DFT results

interstitial H in a stack of amorphous HfO₂ sandwiched between Ti₃AlC(001) electrodes, at interface 1, 0.9 Å away from the last atomic plane of the electrode, 7.2×10¹³ cm⁻²
functional: HSE
remark: one site in one model; run without spin; only its sign was checked against measurements
electron barrier shift (positive for an increase in effective work function): 0.04 eV

Ti vacancy in a stack of amorphous SiO2 between TiN(001) electrodes with 1.7 more O per nm², interface 1, first electrode layer from the oxide, 5 nitrogen neighbours, N = 8.6×10¹³ cm⁻²
functional: HSE
remark: one site in one model; only its sign was checked against measurements
electron barrier shift (positive for an increase in effective work function): 0.07 eV

a Ru vacancy in a stack of amorphous SiO2 between Ru(0001) electrodes with 1.1 more O per nm², 4.2 Å inside the electrode from interface 1, at a site bonded to 12 Ru, 10.5×10¹³ per cm²
functional: LAK
remark: one site in one model; only its sign was checked against measurements
electron barrier shift (positive for an increase in effective work function): 0.00 eV

substitutional N at the O site in an amorphous Al₂O₃ stack between TiN(001) electrodes, distance to the outermost electrode plane 2.1 Å, interface 1, neighbours: 3 Al, 1 Ti, sheet density 8.6×10¹³ cm⁻²
functional: LAK
remark: one site in one model; includes a wider rearrangement of the stack; only its sign was checked against measurements
electron barrier shift (positive for an increase in effective work function): 0.18 eV